Simulation summary

an O vacancy near the interface of Al2O3 on In0.5Ga0.5As(110), 0.8 Å into the amorphous Al2O3 from interface 2, the lower (110) face of In0.5Ga0.5As against Al2O3, at a site bonded to 2 Al + 1 Ga / TASK (remark: one site in one model; shallow levels aren't counted; includes a wider rearrangement of the stack) / lowest-energy charge state over the entire In0.5Ga0.5As bandgap: -1 e